Computed values

At the r2SCAN+rVV10 level, LiAgCu2O4 [C2/m, monoclinic] shows a magnetization M of 0.00 μB/atom.
According to r2SCAN, Gd6PdGa3 [Amm2, orthorhombic] (remark: the magnetic order is undecided) has a magnetization M of 4.80 μB/atom.